Calculated properties

HSE06 run on Ni4Zn(110) [I4/m], 7.8 Å slab (remark: doubtful: the cells may be in different spin or electronic states, so their differences needn't come from the stated change) finished: magnetization M = 0.57 μB per atom
r2SCAN run on Bi2GaZr6(10-10) [P-62m], 19.9 Å slab finished: surface energy per unit area = 1.45 J m-2
PET-OMat-S (machine-learned potential) run on GeMoZr(100) [Pnma], 7.0 Å slab finished: surface energy per unit area = 2.39 J m-2
r2SCAN run on CTe2Y4(001) [C2/m], 21.8 Å slab finished: average nearest-neighbor distance ⟨dNN⟩ = 2.640 Å, film thickness measured between the outermost atomic centers = 19.52 Å, shortest interatomic distance d_min = 2.324 Å
PET-OMat-S (machine-learned potential) run on Cr8W [I4/mmm] finished: elastic constant C44 = 99.25 GPa, VRH Poisson's ratio = 0.270, polycrystalline longitudinal sound velocity = 6.405 km/s, polycrystalline transverse sound velocity = 3.596 km/s, θD from the mean sound velocity = 518.3 K
PBEsol run on HgTe4Zn3 [P1], Sb on the Te site (site 4 of 4), 1/16 substitution finished: calculated largest Eg near the Fermi energy = 0.576 eV, calculated electronic gap between occupied and empty levels = 0.000 eV
PBEsol run on La2Ni3Si2, (001) film, about 12 Å thick (on the ordered crystal's own axes), with Pd for the outermost Ni finished: density of states within about 0.2 eV of the Fermi energy = 0.654 states/eV per atom
HSE06 run on O6ScY3 [R-3], vanadium on the Y site, 1/12 substitution finished: unit cell dimension a = 9.360 Å, c-axis lattice parameter = 10.86 Å, average of the 6 shortest interatomic distances from the doping site = 2.122 Å, ΔV/V (per-atom volumes) = -2.036 %
HSE06 run on Sc3Hf5P8 [R-3m] finished: elastic constant C33 = 213.6 GPa, elastic constant C44 = 113.1 GPa, VRH Poisson's ratio = 0.237
PBEsol run on Au2CoNi3Pd [Imm2] finished: magnetization M = 0.52 μB per atom
r2SCAN run on Mg9Zr3Zn2Cu22 [P31m], far pair finished: unit cell dimension a = 8.605 Å, c-axis lattice parameter = 8.026 Å, shortest Zn–Zn distance = 4.968 Å
PBEsol run on F8Ga2Ti(010) [C2/m], 3.4 Å slab finished: ionization energy = 7.57 eV
WC run on Al2BiO6Y [Cm] (remark: doubtful: it includes the strain energy of another functional's geometry) finished: energy relative to the composition-weighted average of AlBiO3 and AlYO3 in their C2/m forms = 14.02 meV/atom
PBEsol+DMFT run on Pt8V, thin (110)-oriented layer, ~12 Å thick finished: calculated Eg = 0.00 eV
r2SCAN run on AgGa2Pt2(100) [P4/mbm], 7.4 Å slab finished: calculated Eg = 0.00 eV
PBEsol run on MgP4 [P-1], Te on the P site (4-fold site), 1/24 substitution finished: calculated electronic gap between occupied and empty levels = 0.000 eV